compound	space group	functional	result	experiment
post-titanite CaGe₂O₅	-	HSE06	computed minimum direct band gap 4.89 eV; mass density 5.07 g/cc; energy relative to competing phases 5 meV/atom	CaGe2O5 (phase not stated): density = 4.86 g/cm³
barium aluminum oxide Ba₁₂Al₁₄O₃₃	P1	HSE06	computed minimum direct band gap 4.17 eV; computed energy gap including spin-orbit interaction 4.17 eV	-
lanthanum cadmium selenide La₂CdSe₄	I4̄2d	HSE06	computed minimum direct band gap 1.97 eV; computed energy gap including spin-orbit interaction 1.81 eV	-
MgSc₄S₈H₂	Imm2	HSE06	computed minimum direct band gap 2.51 eV	-